DFT results

Within r2SCAN with the gap of VASP's G0W0 from r2SCAN, with independent particles, Sr₂FeTaO₆ [P2₁/c, monoclinic] (gap: G0W0, wavelength: 248, period: 100, width: 30, height: 150) is found to have a film's refractive index n at 248 nm of 2.51 and a film's extinction coefficient k at 248 nm of 1.15.
AgHgAsO4 [Fdd2] (gap: own, wavelength: 248, period: 100, width: 30, height: 150) was studied in r2SCAN, with independent particles, where its film's refractive index n at 248 nm equals 2.06 and its film's extinction coefficient k at 248 nm equals 0.58.
Cu₆Mn₉O₂₀ [P1̄, triclinic] (gap: HSE06, wavelength: 248, period: 100, width: 30, height: 150) was studied in r2SCAN+U with the gap of HSE06, with independent particles, where its film's refractive index n at 248 nm equals 2.28 and its film's extinction coefficient k at 248 nm equals 1.40.
Within r2SCAN with the gap of HSE06, with independent particles, Mg₈V₅O₁₆ [C2/m, monoclinic] (gap: HSE06, wavelength: 248, period: 100, width: 30, height: 150) is found to have a film's refractive index n at 248 nm of 2.13 and a film's extinction coefficient k at 248 nm of 0.36.
Within r2SCAN with the gap of HSE06, with independent particles, Nd₂Mn₃Sb₄S₁₂ [P1̄, triclinic] (gap: HSE06, wavelength: 248, period: 100, width: 30, height: 200) is found to have a film's refractive index n at 248 nm of 2.95 and a film's extinction coefficient k at 248 nm of 2.21.
ZrPdSb [Pnma, orthorhombic] (gap: HSE06, wavelength: 248, period: 100, width: 30, height: 150) was studied in PBEsol, with independent particles, where its film's refractive index n at 248 nm equals 2.23 and its film's extinction coefficient k at 248 nm equals 2.08.
Within r2SCAN, with independent particles, Ba2Ir3O8 [C2/m] (gap: own, wavelength: 248, period: 100, width: 30, height: 150) is found to have a film's refractive index n at 248 nm of 2.49 and a film's extinction coefficient k at 248 nm of 0.53.
Ti5Ga3O [P63/mcm] (gap: HSE06, wavelength: 248, period: 100, width: 30, height: 150) was studied in PBEsol, with independent particles, where its film's refractive index n at 248 nm equals 2.15 and its film's extinction coefficient k at 248 nm equals 1.87.